[HSE] zinc-blende silicon carbide, substitutional boron impurity at the carbon site neighboring a substitutional boron impurity at the carbon site (B_{C}–B_{C}), 3C polytype, charge -1, spin 1/2, about C2v symmetry, nucleus: C with 4 Si at 1.87 to 1.90 Å, 3.11 Å from the atom with the most spin, mean of 4 alike: A_iso(¹³C) = 1.63 MHz, anisotropic ¹³C HFC A_aniso (A∥ = A_iso + 2A_aniso) = 1.04 MHz, N↑ − N↓ in the atom's Voronoi cell = 0.008 electrons, PAW-sphere p spin population of the atom = 0.005 electrons